[r²SCAN] KBa3Sr4Ir4Ta4O24 (#215), species: Ir, start: crystal (remark: the crystal is unstable): mean energy to give off all its Ir as a solid = 2.18 eV per Ir atom